RbClO4 [Cmcm]; GGA-PBE; net moment: 0.00 μB per atom
FeCoK2Te3 [Cm]; r²SCAN; net moment: 0.00 μB per atom